With GW (G0W0 from PBE), we obtain for a (110)-oriented antifluorite Li2O surface (8.1-Å-thick slab) (remark: doubtful) a computed minimum direct band gap of 5.873 eV.

With PET-MAD-S 1.6 (machine-learned potential), we obtain for a (100)-oriented AlGeSc surface (space group P4/nmm, No. 129) (11.6-Å-thick slab) a surface energy of 1.25 J/m².

Calculations on Hf substituting for Zr in ZrIr3B4 (space group P63/m) (25% Hf) with HISS yield an electronic density of states near the Fermi level (within about 0.4 eV) of 0.196 states/eV per atom.

Calculations on Ga2GeMgN4 (space group I-42m, No. 121) with DFT (PBEsol) yield a formation energy per atom of -0.61 eV/atom.

With PET-MAD-S 1.6 (machine-learned potential), we obtain for a bromine-on-tellurium substitution (Br_Te) in Pb3S2Te (space group P-1, No. 2) (1/4 substitution) a substitution energy of -0.57 eV.

With DFT-LDA, we obtain for a bismuth-on-tellurium substitution (Bi_Te) (site 2 of 3) in a sheet of Hf2S3TaTe3 (1/9 substitution) an electronic density of states near the Fermi level (within about 0.4 eV) of 0.415 states/eV per atom.

Calculations on Ag2S4SnZn (space group Pmc2_1, No. 26) with DFT-LDA (remark: doubtful: it includes the strain energy of another functional's geometry) yield a formation energy per atom of -0.39 eV/atom.

With N12-SX, we obtain for a (010)-oriented Hg2Se3Te2Zn3 surface (space group Cm, No. 8) (8.5-Å-thick slab) a computed band gap E_g of 1.98 eV.

Calculations on a neutral vacancy on the cadmium sublattice (V_Cd) (site 1 of 2) in Cd2HgS6Zn3 (space group P3m1, No. 156) (pure-element reservoirs, 36-atom supercell) with r2SCAN meta-GGA yield an energy of formation of 4.08 eV.

With BLYP, we obtain for CrPt3Ru2 (space group Amm2, No. 38) an electronic density of states near the Fermi level (within about 0.4 eV) of 1.108 states/eV per atom.

Calculations on B4Hf3Nb3 (space group Amm2, No. 38) with HISS yield a computed band gap E_g of 0.00 eV.

With r2SCAN+SOC, we obtain for a (010)-oriented AsPtSb surface (space group P2_1/c, No. 14) (9.4-Å-thick slab) a WF of 4.95 eV.